Calculated properties

Compound	System	Theory	Remark	E_seg,min (from a bulk Si substitutional site, negative if bound) [eV]
As substituting for Si at the Σ13 (510)[001] symmetric tilt grain boundary in diamond-cubic Si	charge +1, one solute atom per 1.51 nm²	DD-PBE0	not checked against measurements; no finite-size charge correction	-0.17